DFT results

crystal	case	theory	remark	layer-averaged bond length for cation layer 7 (layer 1 at the face with the higher vacuum level) [Å]	layer-averaged bond length for cation layer 8 (layer 1 at the face with the higher vacuum level) [Å]
a free-standing (111) film of 8 cation layers cut from non-polar orthorhombic (Pbcn) Hf0.5Zr0.5O2	indexed on a 4.9 × 5.7 × 5.2 Å cell, Hf and Zr in alternate planes, bare	r²SCAN+rVV10	not checked against measurements; it may have no barrier to the lower form; only metastable	2.088	2.057